First-principles data

Within HSE06 hybrid DFT, sulfur on the oxygen site (5-fold site) in tetragonal O5Ti4 in I4/m (1 in 20) (remark: doubtful: the cell isn't fully relaxed) is found to have a D(E) averaged from about 0.4 eV below to about 0.4 eV above EF of 0.237 states/eV per atom.

Within WC, D019 Co3W in P63/mmc is found to have a D(E) averaged from about 0.4 eV below to about 0.4 eV above EF of 0.898 states/eV per atom, a spin polarization ratio near the Fermi energy of -2.76 % and a largest on-site spin moment of 0.239 Bohr magnetons.

Within DFT (PBEsol), the neutral silver vacancy in orthorhombic AgAu5 in Amm2 (36-atom cell) is found to have a D(E) averaged from about 0.4 eV below to about 0.4 eV above EF of 0.315 states/eV per atom.

Gallium on the aluminum site (5-fold site) in monoclinic Ag2Al3La2 in C2/m (1 in 12) was studied in DFT (PBEsol), where its D(E) averaged from about 0.4 eV below to about 0.4 eV above EF equals 0.640 states/eV per atom.

Within HSE06 hybrid DFT, tin on the aluminum site in trigonal AlCo2Si2 in P-3m1 (1 in 9) is found to have a D(E) averaged from about 0.4 eV below to about 0.4 eV above EF of 0.226 states/eV per atom.

Arsenic on the tellurium site (site 5 of 5) in trigonal Se5SnTe5Zr4 in P3m1 (1 in 15) was studied in rVV10, where its D(E) averaged from about 0.4 eV below to about 0.4 eV above EF equals 0.351 states/eV per atom.

tetragonal Ni3PdRh8Ti4 in I4/mmm was studied in BEEF-vdW, where its D(E) averaged from about 0.4 eV below to about 0.4 eV above EF equals 0.938 states/eV per atom.

Within BEEF-vdW, a neutral platinum antisite on the zinc site (5-fold site) in monoclinic Pt2Y3Zn9 in C2/m (28-atom cell) is found to have a D(E) averaged from about 0.4 eV below to about 0.4 eV above EF of 0.494 states/eV per atom.

Platinum on the iridium site in Cu3Au-type Ir3V (1 in 24) was studied in r2SCAN+rVV10, where its D(E) averaged from about 0.4 eV below to about 0.4 eV above EF equals 0.596 states/eV per atom.

Within DFT-LDA, phosphorus on the carbon site in monoclinic CGe3Si in C2/m (1 in 6) is found to have a D(E) averaged from about 0.4 eV below to about 0.4 eV above EF of 0.103 states/eV per atom.

P substituting for Ge (next to 4 Sn) in Si5Ge2Sn3 in Imm2 (1 in 6) was studied in DFT (PBEsol), where its D(E) averaged from about 0.4 eV below to about 0.4 eV above EF equals 0.208 states/eV per atom.

Neutral interstitial titanium in trigonal AgS6Ti3 in P-31c (40-atom cell) was studied in BEEF-vdW, where its D(E) averaged from about 0.4 eV below to about 0.4 eV above EF equals 0.604 states/eV per atom.

Within r2SCAN meta-GGA, a neutral Ga vacancy (4-fold site) in Ba5Ga5Si in P-6m2 (33-atom cell) is found to have a D(E) averaged from about 0.4 eV below to about 0.4 eV above EF of 0.355 states/eV per atom.

Lead on the aluminum site (site 9 of 9) in tetragonal AgAl9CuPt in P4mm (1 in 36) was studied in rev-vdW-DF2, where its D(E) averaged from about 0.4 eV below to about 0.4 eV above EF equals 0.302 states/eV per atom.

Within SCAN+rVV10, a neutral Ca vacancy in Ca2La3Sn3 in P63/mcm (32-atom cell) is found to have a D(E) averaged from about 0.4 eV below to about 0.4 eV above EF of 0.428 states/eV per atom.

monoclinic As5PY6 in C2/m was studied in DFT (PBEsol), where its D(E) averaged from about 0.4 eV below to about 0.4 eV above EF equals 0.118 states/eV per atom.